First-principles data

compound	symmetry	case	theory	remark	result
ZrSiO4	I41/amd	P on O's site	r²SCAN with HSE06 band edges	this method missed its lab check	highest thermodynamically stable charge state 7 e; q_min (lowest stable charge state) -1 e
rhombohedral Bi2Te3	R-3m	Li_i center	HSE	a lower state may be missing; this method missed its lab check	highest thermodynamically stable charge state 1 e; q_min (lowest stable charge state) 0.00 e
zinc blende ZnS	F-43m	Pd_Zn center	HSE	-	highest thermodynamically stable charge state 1 e
cubic ordered Ga0.25Al0.75P	P-43m	As_Al center, alloy with an ordered atomic arrangement	HSE	-	highest thermodynamically stable charge state 2 e; q_min (lowest stable charge state) 0.00 e
inverse spinel Zn2SnO4	P4_122	H_i center	r²SCAN with HSE06 band edges	a lower state may be missing	highest thermodynamically stable charge state 1 e; q_min (lowest stable charge state) 0.00 e
ferroelectric SrBi2Ta2O9	-	W_Sr center	r²SCAN with HSE06 band edges	a further charge may be stable	highest thermodynamically stable charge state 4 e; q_min (lowest stable charge state) 0.00 e
hafnon (HfSiO4)	-	Ni_i center	HSE	a lower state may be missing; a charge may not be stable; a further charge may be stable; this method missed its lab check	highest thermodynamically stable charge state 3 e
B-Nb2O5	C2/c	Ni_i center	DD-RSH-CAM	a further charge may be stable; a lower state may be missing; this method missed its lab check	highest thermodynamically stable charge state 4 e; q_min (lowest stable charge state) 0.00 e
cubic BAs	F-43m	Ca on B's site	DD-RSH-CAM	this method missed its lab check	highest thermodynamically stable charge state 1 e; q_min (lowest stable charge state) -1 e
hexagonal GeO2	-	Be_Ge center	HSE	a charge may not be stable; the carriers may be the host's own	highest thermodynamically stable charge state 4 e
cubic ordered In0.25Al0.75P	P-43m	Ta_In center, alloy with an ordered atomic arrangement	HSE	-	highest thermodynamically stable charge state 2 e; q_min (lowest stable charge state) 0.00 e
triclinic ordered GeSe0.25S0.75	P-1	In_Ge center, ordered-alloy cell, site 2i, S coordination number 3, mean interatomic distance to these S atoms 2.44 Å	HSE	not checked against measurements	highest thermodynamically stable charge state 1 e; q_min (lowest stable charge state) -1 e
cubic ordered Mg0.25Zn0.75Se	P-43m	Zr_Mg center, alloy with an ordered atomic arrangement	HSE	-	highest thermodynamically stable charge state 2 e; q_min (lowest stable charge state) 0.00 e
α-Ga2O3	-	Re_Ga center	HSE	a further charge may be stable	highest thermodynamically stable charge state 4 e; q_min (lowest stable charge state) 0.00 e
F/2H-WSe2 (adatom on a free-standing monolayer, ε_xx = ε_yy = +2%)	-	-	HSE	-	q_max (stable charge states) 1 e; q_min (stable charge states) -1 e
rhombohedral BaTiO3	-	Ni_Ba center	HSE	this method missed its lab check	highest thermodynamically stable charge state 2 e